Simulation summary

We ran DFT-PBEsol on the (010) surface plane of NbWPd2Si2 [P2_1/m, No. 11] (5.5 Å thick) and found that its work function is 4.63 eV.
We ran rev-vdW-DF2 on the (100) surface of WP2 [Cmc21] (6.3 Å film) and found that its work function is 5.16 eV.
When the (100) surface plane of W2CoPt [I4/mmm, No. 139] (3.8 Å thick) is calculated with DFT-r2SCAN, the work function is 4.64 eV.
When the (11-20) surface plane of Co2AgAl4 [R-3m, No. 166] (4.2 Å thick) is calculated with PBEsol+SOC, the work function is 4.28 eV.
When the (10-10) surface of Ta2AlC MAX phase [P63/mmc] (5.3 Å film) is calculated with DFT-PBEsol, the work function is 4.35 eV.
When the (100) surface plane of ZrCuGeAs [P4/nmm, No. 129] (5.5 Å thick) is calculated with DFT-HSE06, the work function is 4.65 eV.
We ran DFT-PBEsol on the (100) surface plane of Mg3Rh2Zn4 [C2/m, No. 12] (8.3 Å thick) and found that its work function is 3.87 eV.
When the (110) surface plane of ZrIr2Zn [Fm-3m, No. 225] (6.6 Å thick) is calculated with DFT-r2SCAN, the work function is 4.49 eV.
We ran MS1 on the (10-10) surface plane of heazlewoodite-type Ni3Se2 (6.9 Å thick) and found that its work function is 4.92 eV.
When the (11-20) surface plane of LaPdAuAg [R3m, No. 160] (11.5 Å thick) is calculated with DFT-r2SCAN, the work function is 3.72 eV.
We ran DFT-r2SCAN on the (11-20) surface plane of Pd2NiAu [R-3m, No. 166] (8.3 Å thick) and found that its work function is 4.71 eV.
When the (100) surface plane of ScGeTe [P4/nmm, No. 129] (17.2 Å thick) is calculated with DFT-PBEsol, the work function is 4.37 eV.